DFT results

| Crystal | Space group | System | Method | Density of states within about 0.2 eV of the Fermi level [states/eV per atom] | Spin polarisation near the Fermi level [%] | Largest spin moment on one atom [μB] |
|---|---|---|---|---|---|---|
| cubic Ba2CaFeO6(110) surface | Fm-3m | thickness t = 8.7 Å | HSE | 0.168 | -100 | 2.741 |